1. the reaction Al(C2H5)3* + CuCl* → Al(C2H5)3Cl* + Cu* on Al/Cu-terminated θ-CuAl2(101): rev-vdW-DF2 (remark: this method puts whole depositions too far uphill) ΔrE for separately adsorbed species 0.18 eV
2. (0001) face of β-Si3N4 bearing 6.0 NH2 and 6.0 NH per 100 Å², reaction N-H* + ScCp3 → N-Sc(C5H5)2* + CpH (first ligand exchange), 1.50 nm² cell: rev-vdW-DF2//r2SCAN+rVV10 (remark: not checked against measurements) reaction energy from separated reactants to separated products 0.12 eV, E_rxn at the preferred site among those considered (non-interacting reactants to non-interacting products) 0.04 eV, relative energy of the adsorbed product state before desorption (separated reactants = 0) -0.22 eV, volatile by-product desorption energy 0.34 eV
3. HCl* → Cl* + H* bond scission on Si-terminated IrSi (011), axes labelled b < a < c, pre-covered with 10.2 P nm⁻², 1.57 nm² cell: optB88-vdW//rev-vdW-DF2 (remark: not checked against measurements; the surface itself rearranges; the layer rearranges into a higher form than its reference, and a lower one may exist; an adsorbed state may be short-lived) ΔrE for separately adsorbed species -0.26 eV
4. (101) face of α-cristobalite (SiO2) bearing 4.9 single silanols (≡Si–OH) per square nanometre, reaction O-Hf(OiPr)3* → O-HfH(OiPr)2* + Me2C=O (β-hydride elimination; following O-H* + Hf(OiPr)4 → O-Hf(OiPr)3* + iPrOH; the grafted Hf is bonded to one O and one OH of the surface), 1.63 nm² cell: rev-vdW-DF2//r2SCAN+rVV10 (remark: not checked against measurements) reaction energy ΔE with the products at infinite separation 2.59 eV, ΔE to the adsorbed products (before desorption) 1.62 eV, volatile by-product desorption energy 0.97 eV
5. bare Pt(111) facet, reaction AlMe2(OiPr) → AlMe(OiPr)* + Me* (dissociative adsorption), 1.07 nm² cell: RPBE//r2SCAN+rVV10 (remark: not checked against measurements; its electronic state is in doubt) ΔE_rxn from the separated reactants to the product -1.05 eV
6. hydroxylated β-Ga2O3 substrate, (010) face, OH site density 5.8 nm^-2 (terminal) and 5.8 nm^-2 (bridging), reaction O-H* + Ga(NMe2)3 → O-Ga(NMe2)2* + HNMe2 (first ligand exchange), 1.37 nm² cell: RPBE//r2SCAN+rVV10 (remark: not checked against measurements; other bonds change too) energy change from separated reactants to products still adsorbed on the surface 0.82 eV
7. reaction Ru(CH2CHCHCH2)(PhEt)* + O* → Ru(CH2CHCHCH)(PhEt)* + OH* on Ru(0001), PhEt: ethylbenzene: optB88-vdW//rev-vdW-DF2 (remark: this method puts whole depositions too far uphill; a bond is so stretched that an adsorbate may be little more than its pieces) ΔrE for separately adsorbed species -0.01 eV
8. surface reaction cyclo[C(C)CHCHCHCH](a) → CHCHCHCHCC(a) on the Rh(100) facet: rev-vdW-DF2 (remark: not checked against measurements) ΔrE for separately adsorbed species 0.12 eV
9. amorphous phase of InGaZnO4, reaction In-O + H2 → In-H + H-O of one molecule with one In-O bond, at one 2.26 Å bond picked as typical, with the attacked In bonded to 6 O, and the leaving O to 2 Zn and 2 In at angles of 90°, 99° and 132° to the bond: r2SCAN on r2SCAN+rVV10 geometries (remark: the same calculation in r2SCAN+rVV10 missed its lab check on reaction energies; a learned potential made the glass; other bonds change too; the search is unsure in glasses with a metal; reducing the cations instead may be far more favourable) overall reaction energy from the free gas molecule and guest-free glass to the product (negative if downhill) 1.23 eV
10. the reaction Ni(Cp)* + H* → Ni* + CpH* on Al-terminated NiAl(100): optB88-vdW//rev-vdW-DF2 (remark: this method puts whole depositions too far uphill) ΔrE for separately adsorbed species -0.05 eV
11. the reaction HI* → H* + I* on Ir(111) precovered with 1.9 (Cp) per nm², 1.61 nm² cell: RPBE//rev-vdW-DF2 (remark: not checked against measurements; the layer rearranges into a lower form than its reference; the layer has a lower arrangement that the search missed) ΔrE for separately adsorbed species -1.40 eV
12. reaction Al(dmap)Cl* → Al(dmap)* + Cl* on Al-terminated Ni2Al3(10-11), dmap: 1-dimethylamino-2-propoxide: optB88-vdW//rev-vdW-DF2 (remark: this method puts whole depositions too far uphill) ΔrE for separately adsorbed species 0.08 eV
13. TiN(111) where the next N layer is entirely NH, reaction N-TiCl3* + NH2 → N-TiCl2(NH2)* + Cl (ligand's substitution by a radical; following N-H* + TiCl4 → N-TiCl3* + HCl; the grafted Ti is bonded to one N and two NH of the surface), 0.93 nm² cell: RPBE//r2SCAN+rVV10 (remark: not checked against measurements) reaction energy from separated reactants to separated products 0.64 eV
14. W(110) with 3.5×10¹⁴ Br/cm² on its terrace, etch step *WBr4 + *Br → WBr5(g) (the W is an adatom, and takes Br from the terrace), 1.13 nm² cell: r2SCAN+rVV10 (remark: not checked against measurements; a structure isn't fully relaxed) energy of reaction forming the adsorbed product, lowest-energy structure found 0.71 eV
15. non-crystalline Al2O3 with 7.2 surface OH per nm², reaction O-H* + TiCl4 → O-TiCl3* + HCl (first ligand exchange), 1.11 nm² cell: rev-vdW-DF2//r2SCAN+rVV10 (remark: not checked against measurements; one patch of a glass that a learned potential made; other bonds change too) reaction energy from separated reactants to separated products -0.82 eV, energy change from separated reactants to products still adsorbed on the surface -1.04 eV, energy of desorption of the gaseous product 0.22 eV
16. OH-terminated anatase TiO2(001) with 4.7 terminal OH groups per nm², reaction O-H* + Sn(NMe2)4 → O-Sn(NMe2)3* + HNMe2 (first ligand exchange), 1.28 nm² cell: RPBE//r2SCAN+rVV10 (remark: not checked against measurements; other bonds change too) reaction energy from separated reactants to separated products -0.68 eV, energy change from separated reactants to products still adsorbed on the surface 0.10 eV, energy of desorption of the gaseous product -0.79 eV
17. the reaction SiIOCH(CH3)2* → CH3CH(CH3)O* + SiI* on Si/Ti-terminated C54-TiSi2(131) (axes a < b < c): RPBE//rev-vdW-DF2 (remark: not checked against measurements) ΔrE for separately adsorbed species -0.49 eV
18. reaction Mo((CH3)3CN)2(N(CH3)2)2* + H* → Mo((CH3)3CN)2(N(CH3)2)* + HN(CH3)2* on Si-terminated hexagonal MoSi2(10-11): rev-vdW-DF2 (remark: this method puts whole depositions too far uphill) ΔrE for separately adsorbed species -1.45 eV
19. SiHCl(a) → SiH(a) + Cl(a) on Ti5Si3(0001)-Si/Ti: rev-vdW-DF2 (remark: not checked against measurements; the program warned about an electronic state) ΔrE for separately adsorbed species -1.10 eV
20. the reaction Si2Cl6* → 2 SiCl3* on Ni-terminated δ-Ni2Si(100) (axes b < a < c) precovered with 1.9 PF3 per nm², 1.05 nm² cell: RPBE//rev-vdW-DF2 (remark: not checked against measurements) ΔrE for separately adsorbed species -1.94 eV
21. elementary step H2* → 2H* on Mo(110) in the presence of 2.3 acac* per nm², 1.75 nm² cell, acac: acetylacetonate: rev-vdW-DF2 (remark: not checked against measurements; the layer has a lower arrangement that the search missed) ΔrE for separately adsorbed species -0.93 eV
22. dissociation of adsorbed SiH3Cl into adsorbed SiH2Cl and H on PF3-precovered Ni/Si-terminated NiSi(111) (2.6 PF3/nm²), 1.16 nm² cell: r2SCAN+rVV10//rev-vdW-DF2 (remark: not checked against measurements; an adsorbed state may be short-lived) ΔrE for separately adsorbed species -1.63 eV
23. dissociation of adsorbed CH2C(C)CH into adsorbed CH2CC and CH on the Al-terminated (110) surface of D0₂₃ ZrAl3: RPBE//rev-vdW-DF2 (remark: not checked against measurements) ΔrE for separately adsorbed species 0.54 eV
24. AlN(10-10), with one F on each top Al and one H on each top N, etch step *Al + *NH2 + HBr(g) → *Al-Br + NH3(g) (HBr turning NH2 into NH3; once the site has reacted with 1 HBr), 0.93 nm² cell: rev-vdW-DF2//r2SCAN+rVV10 (remark: not checked against measurements; other bonds change too; the reference surface relaxed to a lower form) rxn energy (sep. reactants → sep. products, best site found) 0.41 eV
25. Ge(110), with one H on each top Ge atom, etch step (*Ge)(*GeH)2Ge• + ClF3(g) → (*Ge)(*GeH)2GeF + ClF2(g) (the dangling bond taking F from ClF3), 1.36 nm² cell: r2SCAN+rVV10 (remark: not checked against measurements; other bonds change too) relative energy of the adsorbed product state (separated reactants = 0) -4.82 eV
26. dissociation of adsorbed Si3H8 into adsorbed SiH3SiHSiH3 and H on PF3-precovered Co/Si-terminated CoSi(100) (4.3 PF3/nm²), 1.17 nm² cell: optB88-vdW//rev-vdW-DF2 (remark: not checked against measurements; an adsorbate has partly split) ΔrE for separately adsorbed species 0.39 eV
27. SiCl-elimination step cyclo[CH(SiCl)CHCHCHCH]* → (Cp)* + SiCl* on a Sc/Si-terminated ScSi(010) slab (cell axes ordered c < a < b): r2SCAN+rVV10//rev-vdW-DF2 (remark: not checked against measurements; a bond is so stretched that an adsorbate may be little more than its pieces) ΔrE for separately adsorbed species -2.20 eV
28. breakdown of CH2CNCCH already adsorbed on Co/Si-terminated CoSi2(110) into CHCN* and CH2C*: rev-vdW-DF2 (remark: not checked against measurements) ΔrE for separately adsorbed species 0.34 eV
29. amorphous HfO2 with 6.7 F/nm², etch step *HfF4 + HCl(g) → *HfF4-Cl + H (on 1 O), where Cl is shared with Hf (HCl splitting its H-Cl bond), at a site where one Hf atom starts bonded to O at 1.96, O at 2.03, O at 2.03, F at 2.16, F at 2.18, F at 2.25, F at 2.43 Å, 1.19 nm² cell: HSE06-D3(BJ)//r2SCAN+rVV10 (remark: not checked against measurements; one patch of a glass that a learned potential made; one site of one small amorphous model; other bonds change too; the product isn't quite the equation's; the surface is metastable, as it has a lower form) ΔE from the separated reactants to the product -1.31 eV
30. the reaction W(CH3)* → W* + CH3* on Si-terminated tetragonal WSi2(112) precovered with 14.5 Si per nm², 1.24 nm² cell: optB88-vdW//rev-vdW-DF2 (remark: this method puts whole depositions too far uphill; the surface itself rearranges; an adsorbed state may be short-lived; the search may have missed a lower arrangement of the layer) ΔrE for separately adsorbed species -1.05 eV
31. otherwise uncovered (110) surface of AlSb, reaction H* + H* → H2(g) (recombinative desorption) at two top atoms that face each other across a trough (Al-H and Sb-H), 1.61 nm² cell: r2SCAN+rVV10 (remark: not checked against measurements) reaction energy with products at infinite separation -0.28 eV, reaction energy, final state = products on the surface before desorption -0.36 eV, energy of desorption of the gaseous product 0.08 eV
32. Hf(NH2)I3(a) → Hf(NH2)I2(a) + I(a) on HfN(100)-Hf/N: rev-vdW-DF2 (remark: this method puts whole depositions too far uphill) ΔrE for separately adsorbed species 0.60 eV